DFT results

According to HISS, Rb2NbSeBr3F2 (Fmm2) (remark: without LO-TO splitting) has an ω_max(Γ) of 633 cm^-1.
At the r2SCAN meta-GGA level, Cs3Au2Br (P4/mmm) shows an average volume per atom of 39.6 Å³/atom.
According to optB88-vdW, RbBrF6 (R-3m) has a theoretical minimum vertical band gap of 3.540 eV.
At the r2SCAN meta-GGA level, Na2TiCl6 (P-3m1) shows a crystal density of 2.137 g cm⁻³, a mean nearest-neighbor separation of 2.459 Å, a unit cell dimension a of 6.792 Å and a mean Na-site bond distance (CN = 12) of 3.440 Å.
At the DFT-LDA level, W2Ru (P4/mmm) (on the lattice of Ta2Ru) shows a theoretical VBM–CBM gap of 0.00 eV.
At the r2SCAN meta-GGA level, YAu (Cmcm) shows a N(E) within ~0.2 eV of EF of 0.710 states/eV per atom and a mean carrier speed at the Fermi energy of 3.750 10⁵ m/s.
According to r²SCAN+D3(BJ), KH4WNS4 (I-4) has an average volume per atom of 19.5 Å³/atom.
At the PET-MAD-S 1.6 (machine-learned potential) level, Cs2MgI3Cl (Immm) shows a bulk modulus B0 of 15 GPa.
At the SevenNet-l3i5 (machine-learned potential) level, GaVO4 (P2/c) (remark: doubtful: the cell is unstable against strain in DFT) shows a bulk modulus B0 of 185 GPa.
According to rev-vdW-DF2, cinnabar (HgS) (P3_221) has a unit cell dimension a of 4.199 Å, a c lattice constant of 9.543 Å, a crystal density of 7.954 g cm⁻³ and a mean nearest-neighbor separation of 2.406 Å. As measured, it has a = 4.172 Å (α (cinnabar), X-ray diffraction) and a density of 8.1 g/cm³ (cinnabar).
At the HSE06 hybrid DFT level, YZrTi2P2 (I4mm) shows a theoretical VBM–CBM gap of 0.00 eV.
According to rigid-ion Morse (force field), Sc4TiO8 (C2/m) (under biaxial strain of -0.75% in the (010) plane) (remark: doubtful: it relaxed to a cell whose proportions differ from the given one's by over 8%) has a strain-induced change in total energy of 1.145 meV per atom and an avg. in-plane stress (+ = tension) of -1.828 GPa.
At the PET-MAD-S 1.6 (machine-learned potential) level, LaYPtRh (Amm2) shows a minimum optical phonon frequency ω_min at the Γ point (imaginary modes negative) of 66.19 cm^-1.
According to PET-OMAD-S (machine-learned potential), BaPbSSe (R3m) has an average volume per atom of 30.4 Å³/atom.
At the r2SCAN meta-GGA level, InGaB2N4 (Amm2) (+3.6% uniaxial strain along [010], other dimensions held) shows a strain-induced change in total energy of 12.48 meV per atom and a stress along the uniaxial loading direction (positive for tension) of 11.14 GPa.
At the PET-MAD-S 1.6 (machine-learned potential) level, MgZn3Se4 (P-43m) shows a minimum optical phonon frequency ω_min at the Γ point (imaginary modes negative) of 72.74 cm^-1, a directionally averaged lattice thermal conductivity κL at room temperature of 14.92 W/mK and a mean κ_lat of the monoisotopic crystal at room temperature of 15.91 W/mK.